HSE12 run on V3W5 [Im-3m] finished: minimum optical phonon frequency ω_min at the Γ point (imaginary modes negative) = 156.3 1/cm
HSEsol run on TaAl3O7 [C2221, No. 20] (remark: without LO-TO splitting) finished: top zone-centre optical mode = 1000 1/cm
vdW-DF2 run on HfTiNiW3 [R3m] finished: mean density of states in a window of roughly ±0.4 eV centred on E_F = 1.095 states/eV per atom
r²SCAN run on Al5Hf [Cmmm, No. 65] finished: mean atomic volume = 16.7 A^3/atom